Crystal & Space group & Functional & Remark & Result \\
\hline
Sr4Hf3ZrO12 & P4/m & PBE & doubtful: it includes the strain energy of another functional's geometry & energy of mixing from SrHfO3 and SrZrO3 in the I4/mcm structure 0.518 meV/atom \\
ordered Si0.75Ge0.25 & P-4m2 & GFN1-xTB (tight binding) & - & energy of mixing from Ge and Si in the Fd-3m structure -71.80 meV/atom \\